First-principles data

Co2 Ni1 Pt1 (space group P3m1); DFT (PBE); DOS near E_F (about ±0.2 eV): 0.856 states/eV per atom; ⟨v_F⟩: 3.622 10⁵ m/s; spin polarization near the Fermi level: -59.83 %; max. atomic spin moment m_s: 1.818 Bohr magnetons
wurtzite MgTe (space group P63mc); GW (G₀W₀@PBE); calculated band gap: 3.7 eV; vs measured: band gap 3.49 eV (β, wurtzite, direct)
Ag1 F6 Li2 (space group P42/mnm); DFT (PBEsol); enthalpy of formation: -1.8 eV per atom
Al1 Ba2 Nb1 O6 (space group Fm-3m); AM05; average volume per atom: 13 Å^3/atom